First-principles data

Calculations on trigonal Sc3AlCrN5 in P3m1 with r2SCAN yield a maximum local magnetic moment of 2.31 Bohr magnetons, a μ_0M of 0.00 T and an energy change from FM to the most stable non-FM ordering of -40 meV per magnetic atom.